Calculated properties

With LDA, we obtain for a NaTiAsCl(11-20) slab in R3m (t_film = 3.5 Å) an average distance from each atom to its closest neighbor of 2.537 Å, a distance between the top and bottom atomic planes of the slab of 2.577 Å and a separation of the closest pair of atoms of 2.411 Å. With PET-OMat-S (machine-learned potential), we obtain for Hg₈Se₃STe₄ in P3m1 a K0 of 36 GPa. Calculations on an Al₄P₃As(11-20) slab in R3m (t_film = 5.9 Å) with GGA-PBE yield an E_surf of 0.89 J m-2. Calculations on ZnHgSSe in R3m with MACE-MPA-0+D3(BJ) (machine-learned potential) yield a formation energy of -0.47 eV/atom. With GGA-PBE, we obtain for Cd₃Al₂SnO₈ in Cm a crystal density of 5.928 g cm⁻³, an average distance from each atom to its closest neighbor of 2.002 Å, a cell length a of 18.29 Å, a b-axis length of 3.336 Å, a unit cell dimension c of 5.904 Å and a lattice angle β of the conventional cell of 97.13 °. Calculations on a WMo(010) slab in Imma (t_film = 8.9 Å) with GGA-PBE yield a work function of 4.84 eV. Calculations on A15 Nb₃Ge with r²SCAN+rVV10 (remark: doubtful: the average over energy may be far from the value at the Fermi level itself, and can even change the other way) yield an electronic DOS in a window of about ±0.4 eV centered on the Fermi energy of 1.026 states/eV per atom. With SevenNet-l3i5 (machine-learned potential), we obtain for InAlGa2O6 in R3 an elastic tensor component C44 of 69.70 GPa, a maximum phonon frequency at Γ (simulation cell) of 647.3 1/cm, a mixing enthalpy with respect to R3 InAl₃O₆ and R3 InGa₃O₆ of -0.226 meV atom⁻¹, a Poisson's ratio νH in the Hill approximation of 0.310, a longitudinal acoustic velocity (polycrystalline average) of 7.029 km/s and a shear sound speed (polycrystalline) of 3.686 km/s. With GGA-PBEsol, we obtain for the (110) surface of ScInN2 in P4/mmm (6.8 Å film) a work function of 3.90 eV. With LDA, we obtain for a carbon-for-nitrogen substitution (C_N) (next to 3 Al and 1 Ga) in GaAlNP in Pm (1/8 substitution) an electronic DOS in a window of about ±0.4 eV centered on the Fermi energy of 0.101 states/eV per atom. Calculations on a neutral vacant nitrogen site (Va_N) in CrN in I4/mmm (Cr-rich environment, 32 atoms per supercell) with SevenNet-l3i5 (machine-learned potential) yield a formation energy E_f of -0.74 eV. Calculations on a free-standing 2D crystal of WS₂ with HSEsol yield a theoretical bandgap of 2.30 eV.